Calculated properties

r2SCAN gives Bi₃SbS₃ (space group P2₁/m, monoclinic) a shortest distance from Sb to its first shell of neighbours of 2.954 Å and a longest distance from Sb to its first shell of neighbours of 3.365 Å. r2SCAN predicts that MgZnBiSbN₄ (space group Pc, monoclinic) has a shortest distance from Sb to its first shell of neighbours of 1.985 Å and a longest distance from Sb to its first shell of neighbours of 2.028 Å.